Computed values

[DFT-HSE06] lead tungsten titanium oxide Pb2WTiO6 (space group C2/m): lowest zone-center optical phonon frequency (negative if imaginary) = 30.51 1/cm